Simulation summary

Compound, Space group, Theory, Calculated bandgap energy [eV]
Ni2GaO4, Fd-3m, DFT-HSE06, 0.00
KTeI3, P1, r2SCAN+rVV10, 1.72